With r2SCAN, we obtain for tetragonal Ru₂MnSn in #139 an E_form of -0.19 eV/atom.

Calculations on the (100) surface of AgAl2F7 in P-1 with r2SCAN yield an E_surf of 0.56 J/m2.

With r2SCAN, we obtain for Ag2Ti8N9 in P-3m1 a volume of 10.6 Å^3/atom.

Calculations on NaAgAl2(CO3)2(OH)4 in C2/m with r2SCAN yield a volume of 9.9 Å^3/atom.

Calculations on trigonal PbNi₂Re₂TeO₁₄ in #143 with r2SCAN+U+rVV10 yield a net magnetic moment μ of 0.00 μB/atom.

With r2SCAN+rVV10, we obtain for the neutral Pb vacancy (V(Pb)) in monoclinic NaPb₂BiSe₄ in #12 a change in total cell magnetization due to one vacancy of 0.00 μB.

With r2SCAN+rVV10, we obtain for cubic Sr₂AlSbO₆ in #225 a K0 of 182 GPa.

With r2SCAN, we obtain for orthorhombic GeSiSb₂As₂ in #62 a net magnetic moment μ of 0.00 μB/atom.

Calculations on monoclinic NaInSnTeSe₆ in #5 with an optimally tuned hybrid with spin-orbit coupling yield a calculated E_gap of 1.24 eV.

With r2SCANh, we obtain for hexagonal LiCa₆Cu₅BiP₅ in #189 a calculated E_gap of 0.74 eV.

Calculations on orthorhombic AgTaF₈ in #60 with r2SCAN+rVV10 yield a G of 14 GPa and a Young's modulus of elasticity of 35 GPa.

Calculations on Ti3Si2 in P63mc with r2SCAN yield a volume of 15.2 Å^3/atom.